DFT results

compound & system & method & remark & thermochemical threshold energy at 0 K [eV] \\
\hline
gas-phase dissociative electron attachment e⁻ + SiH3(tBu) → SiH2(tBu) + H⁻ & - & r2SCAN-D4//ωB97X-D3(BJ) & not checked against measurements & 3.06 \\
gas-phase dissociative ionization e⁻ + YCl2(NEtMe) → YCl2 + NEtMe⁺ (rearranged) + 2 e⁻ & - & B2GP-PLYP-D3(BJ)//ωB97X-D3(BJ) & not checked against measurements & 8.96 \\
the gas-phase ion-pair formation e⁻ + H3PO4 → HOPO2OH⁻ + H⁺ + e⁻ & parent molecule: phosphoric acid & ωB97M-V//ωB97X-D3(BJ) & not checked against measurements & 14.09 \\
gas-phase dissociative electron attachment e⁻ + GaCl2(dmp) → GaCl2 + dmp⁻ & dmp: 3-dimethylaminopropyl & r2SCAN-D4//ωB97X-D3(BJ) & not checked against measurements & 4.03 \\
gas-phase ion-pair formation e⁻ + GaMe(nPr) → GaMe⁺ + nPr⁻ + e⁻ & - & B2GP-PLYP-D3(BJ)//ωB97X-D3(BJ) & not checked against measurements & 9.12 \\
gas-phase ion-pair formation e⁻ + SH(OEt) → SH⁻ + OEt⁺ (rearranged) + e⁻ & - & ωB97M-V//ωB97X-D3(BJ) & not checked against measurements & 6.54 \\
electron-induced loss of a singly charged bromine cation from gas-phase GaBr$_{3}$ leaving neutral GaBr$_{2}$ and 2 free electrons & - & ωB97M-V//ωB97X-D3(BJ) & not checked against measurements & 15.10 \\
reaction Ga(OAc)(g) + e⁻ → Ga(g) + OAc⁺(g, rearranged) + 2e⁻ & - & r2SCAN-D4//ωB97X-D3(BJ) & not checked against measurements & 12.44 \\
gas-phase dissociative electron attachment e⁻ + AlMe2(NMe2) → AlMe2 + NMe2⁻ & - & ωB97M-V//ωB97X-D3(BJ) & not checked against measurements & 3.68 \\
electron-attachment-induced fragmentation of vapor-phase SiHBr$_{2}$I into SiHBrI⁻ and neutral Br & - & CCSD(T)//ωB97X-D3(BJ) & not checked against measurements & 1.09 \\
gas-phase DEA channel TiCl$_{3}$(NH$_{2}$) + e⁻ → TiCl$_{3}$ + NH$_{2}$⁻ & - & CCSD(T)//ωB97X-D3(BJ) & not checked against measurements; some of this molecule's thresholds have a large triples correction & 2.82 \\
the gas-phase ion-pair formation e⁻ + (CF3)2CHOH → CF3CHCF3⁺ (rearranged) + OH⁻ + e⁻ & parent molecule: hexafluoroisopropanol & r2SCAN-D4//ωB97X-D3(BJ) & not checked against measurements & 11.56 \\
gas-phase dissociative ionization e⁻ + SiCl(OEt) → Si(OEt)⁺ + Cl + 2 e⁻ & - & r2SCAN-D4//ωB97X-D3(BJ) & not checked against measurements & 10.87 \\
gas-phase dissociative ionization e⁻ + HCOOMe → CH3OCO + H⁺ + 2 e⁻ & parent molecule: methyl formate & r2SCAN-D4//ωB97X-D3(BJ) & - & 17.64 \\
gas-phase ion-pair formation e⁻ + Mo(EtCp)(CO)(NO) → Mo(EtCp)(CO)⁺ + NO⁻ + e⁻ & - & ωB97M-V//ωB97X-D3(BJ) & not checked against measurements & 9.07 \\
the gas-phase ion-pair formation e⁻ + YI → Y⁺ + I⁻ + e⁻ & - & B2GP-PLYP-D3(BJ)//ωB97X-D3(BJ) & not checked against measurements; a ground state's spin is unsure & 7.07 \\